First-principles data

GaSc5N6 (P-6m2) by PET-OMat-S (machine-learned potential) (remark: without LO-TO splitting) → highest-frequency Γ mode without LO–TO splitting 656 1/cm